Simulation summary

| Crystal | Theory | Share of the other modes' expansion at 300 K that stiffening modes cancel, by r2SCAN [%] |
|---|---|---|
| ThCr2Si2-type Cu₂BaS₂ | r²SCAN | 0.0 |